DFT results

Formula  Case  Method  Remark  ΔEB(O 1s, initial state) with respect to the pristine-film O average [eV]  Initial-state O 1s core-level binding energy shift relative to the same atom in the defect-free structure [eV]
amorphous InGaZnO₄ quenched at 3 K/ps  O atom (of a hydroxyl; neighbours Zn at 1.97 Å (which has 4 O), Zn at 2.05 Å (4 O), In at 2.22 Å (5 O); H at 0.984 Å; 0.98 Å from the defect) at an O vacancy holding two H (charge +2; as one H on metal and a hydroxyl; the missing O was bonded to 3 Ga; nearest metals Ga at 1.6 Å, Ga at 2.1 Å, Ga at 2.7 Å, Ga at 2.9 Å and In at 3.4 Å)  r²SCAN  not checked against measurements; a learned potential made the glass; includes a lasting rearrangement of the glass; without the cell's charged background, about 0.2 eV higher per unit of positive charge; with the core hole its sign may differ  0.66  1.58